## the third transition state in the aqueous cleavage of the Hf-O bond of Hf(OH)3-OHf(OH)3 (a cluster model of HfO2) by H3PO4, no further explicit waters, etchant at 1 mol/L, a path on which the metal first binds the new group; at this point: H transfer
B3LYP-D4/C-PCM results
Hf–O(leaving group) distance: 2.124 Å
magnitude of the imaginary vibrational frequency: 630 1/cm

## initially bare cubic TaN(100), then modified (added O: 7.8 per nm²), recoil ejection of O from the surface, kick along the outward normal to the O atom, which has 2 O-Ta bonds to the surface and is outermost, 0.77 nm² cell at 0 K, one trajectory after a recoil of 11.1 eV
r2SCAN molecular dynamics results
restoring force F acting on the recoiling O atom at 54.72 fs: 0.39 eV/Å